r2SCAN with half a core hole run on a-InGaZnO (In:Ga:Zn = 2:1:1), O atom (neighbours Zn at 1.89 Å (which has 3 O), Zn at 1.99 Å (4 O), In at 2.16 Å (4 O), In at 2.28 Å (6 O); 2.69 Å from the defect) at an O vacancy (charge 0; the missing O was bonded to 2 In and 2 Zn; nearest metals Zn at 1.6 Å, In at 1.9 Å, In at 2.2 Å, Zn at 2.4 Å and In at 3.5 Å), 1 eV smearing, energy calibration from the experimental ZnO peak position (remark: not checked against measurements; a learned potential made the glass) finished: O K-edge XAS peak cross-section (1st of 3 peaks) = 1.03 Mb, σ_peak (O K-edge, 2nd of 3 peaks) = 1.03 Mb, O K-edge XANES intensity at the top of peak 3 of 3 (as a cross section) = 0.37 Mb
ωB97M-V//ωB97X-D3(BJ) run on the gas-phase oxidative addition Ir(EtCp)(CO) + H2O → IrH(EtCp)(OH)(CO) (remark: this method missed its lab check on activation energies; strong spin-orbit coupling is left out) finished: enthalpy of activation at 298 K (triplet pathway, from separated reactants) = 125.5 kJ mol⁻¹
CCSD(T)//ωB97X-D3(BJ) run on gaseous VCl3(SMe), name: trichloro(methanethiolato)vanadium (remark: not checked against measurements; a large triples correction) finished: first vertical ionization energy = 8.47 eV, first adiabatic ionization energy = 8.41 eV, EA_v = 2.75 eV, adiabatic EA = 3.20 eV
r2SCAN ΔSCF on r2SCAN+rVV10 geometries run on ZrO2(-111) (monoclinic, hydroxylated, bridging OH at 4.5 nm⁻²), O atom (bonded to C; one of 2 alike) of intact adsorbed tricarbonyl(1,3-cyclohexadiene)ruthenium, adsorbate coverage of 0.75 per nm² (remark: not checked against measurements) finished: core-level O 1s binding-energy shift (relative to O bonded to C in gaseous Ru(chd)(CO)3) = -0.35 eV, initial-state part of the O 1s shift (relative to O bonded to C in gaseous Ru(chd)(CO)3) = 0.50 eV, final-state (screening) part of the O 1s shift (relative to O bonded to C in gaseous Ru(chd)(CO)3) = -0.85 eV
HSE06 ΔSCF on r2SCAN+rVV10 geometries run on α-cristobalite SiO2(101) slab with single (Q3) silanols at a coverage of 4.9 nm⁻², C atom (bonded to 3 H and Ga; one of 2 alike) of intact adsorbed GaMe2(OiPr), adsorbate coverage of 0.61 per nm² (remark: its lab check passed, but had no case like this) finished: C 1s BE (vs. E_vac of the adsorbate-free surface, one-point calibration to experiment) = 289.28 eV
optB88-vdW on rev-vdW-DF2 geometries run on bare (100)-oriented TiN surface, ordered monolayer of the phosphonic acid C7H9O3P (R-PO(OH)2 → RPO3H* + ½ H2, R = benzyl) (remark: this kind of calculation missed its lab check) finished: most stable coverage by energy per molecule (among 3.2, 3.74 and 4.48) = 3.74 molecules/nm²
DFT (r2SCAN) run on PtAl2 [Fm-3m], phosphorus interstitial, energetically preferred kick-out site, P on the Pt site with the Pt atom pushed off-lattice, P coordinated by 8 Al finished: d_min(P-Al) = 2.52 Å, P offset from the closest perfect-lattice Pt position (a vacancy) = 0.24 Å
DFT (PBEsol) run on bare Ru(0001), band of the Ru-C stretch of CH bonded to two C and Ru (one mode per cell) at the reacting site after the step RuCp2 → C10H9Ru* + H* (RuCp2 dissociates at a C-H bond of a ring), 1.0 nm² cell (remark: not checked against measurements; the product may have lower forms) finished: IR intensity per cell from the dynamic dipole normal to the surface = 0.4 km/mol
DFT (r2SCAN) run on monoclinic Ga2O3, aluminum–lithium complex (Al_Ga–Li_Ga), charge -2, on the Ga site with 6 O at 1.94 to 2.07 Å, atom: Al with 6 O at 1.80 to 2.09 Å, part of the defect finished: ground-state partial charge on aluminum from Bader analysis = 2.53 e
hybrid DFT (HSE06) run on wurtzite AlN [P63mc], Ge on Al's site next to Zn on Al's site, charge +1, spin 1/2, about C1 symmetry, nucleus: Al with 4 N at 1.87 to 1.90 Å, 1.9 Å from the atom with the most spin, the lower in isotropic coupling's size of 2 such (remark: the isotropic part lacks core polarization) finished: smallest-magnitude principal value of the ²⁷Al hyperfine tensor = -21.7 MHz, aluminum-27 A-tensor principal value ranked second by magnitude = -24.2 MHz, largest-magnitude principal value of the ²⁷Al hyperfine tensor = -24.8 MHz
RPBE on r2SCAN+rVV10 geometries run on Pt single atom on free-standing 1L 1H-MoS2 with an opposite-face S divacancy at minimum separation, at 2% biaxial tensile strain (remark: not checked against measurements; the top is a crossing of two electronic states; leaving the opening costs more) finished: energy barrier for passing through the monolayer from the landing site = 1.81 eV
BEEF-vdW on rev-vdW-DF2 geometries run on bare SnO2(110) in the rutile structure, ordered monolayer of the sulfonic acid C10H5F17O3S (R-SO3H → RSO3* + H*, R = 1H,1H,2H,2H-perfluorodecyl, H* on a surface anion), packing density 3.11 molecules/nm², 2 per supercell (remark: not checked against measurements; sensitive to the slab's thickness) finished: energy of reaction per attached molecule starting from the unfunctionalised substrate and the gas (negative if downhill) = -2.99 eV
hybrid DFT (HSE06) run on baddeleyite-type HfO2, scandium–zirconium complex (Sc_Hf–Zr_Hf), charge +1, spin 1, about C1 symmetry, nucleus: O with 3 Hf at 2.04 to 2.20 Å, 4.03 Å from the atom with the most spin finished: ¹⁷O A-tensor eigenvalue of smallest magnitude = -0.90 MHz, intermediate-magnitude principal value of the ¹⁷O hyperfine tensor = -1.26 MHz, ¹⁷O HFC principal value A_ii (greatest in magnitude) = -27.2 MHz, core contribution to the ¹⁷O Fermi contact term = 7.35 MHz
harmonic transition-state theory on optB88-vdW//rev-vdW-DF2 run on reaction Cu(P(CH3)3)(acac)* → Cu(CH3C(O)CHC(CH2)O)(P(CH3)3)* + H* on Cu(111), acac: acetylacetonate (remark: the same calculation in rev-vdW-DF2 missed its lab check on barriers) finished: log10(k_f/s⁻¹) at 200 °C = 1.2, log10(k_f/s⁻¹) at 300 °C = 3.1, log10(k_f/s⁻¹) at 400 °C = 4.5, log10(k_rev/s⁻¹) at 300 °C, per site at unit coverages = 6.8, log10 of the reaction probability per gas-surface collision at 300 °C = 0.0
hybrid DFT (HSE06) run on Cl on O's site in amorphous In-Ga-Zn oxide (In:Ga:Zn = 1:4:1), at an O site originally bonded to Zn at 1.96 Å, Zn at 1.98 Å, Ga at 2.02 Å, In at 2.17 Å (remark: a learned potential made the glass; not checked against measurements; one site in one model) finished: Fermi level, counted upwards from the conduction band minimum, at which the ion takes two electrons and parts into a neutral O vacancy and a distant ion (charge +1) = 0.39 eV
BEEF-vdW on rescaled rev-vdW-DF2 geometries run on substitutional Mg at a lattice site 0.7 Å below the stepped Rh(211) surface (remark: the same calculation in rev-vdW-DF2 missed its lab check on pure metals) finished: Mg-for-Rh substitution energy vs. solid magnesium and rhodium = -1.50 eV, segregation energy ΔE_seg referenced to a like site 4.5 Å beneath the surface (negative values favour this site) = -0.81 eV